HSE06 gives O vacancy near the amorphous SiO2/amorphous InGaZnO4 interface (model 2) (d = 1.8 Å from interface 2 into a-SiO2, first shell 1 In / 1 Si) (remark: one site in one model; a metastable level; this method missed its lab check; includes rebonding) an ε_vert(0→+1) − E_VBM(a-InGaZnO4) of 0.09 eV, a Franck-Condon relaxation energy in charge state +1 after the vertical transition from 0 of 2.11 eV and an offset ΔQ of the potential energy minima in the configuration coordinate diagram, +1/0 of 19.3 amu^½ Å.
HSE06 gives a-Al2O3/a-InGaZnO4 interface with a nearby oxygen vacancy (interface 2, depth 3.1 Å into a-Al2O3, 3 aluminum neighbors) (remark: one site in one model; one charge is only metastable; this method missed its lab check; includes rebonding) an ε_vert(0→+1) − E_VBM(a-InGaZnO4) of 2.02 eV, a Franck-Condon relaxation energy in charge state +1 after the vertical transition from 0 of 1.52 eV and an offset ΔQ of the potential energy minima in the configuration coordinate diagram, +1/0 of 3.4 amu^½ Å.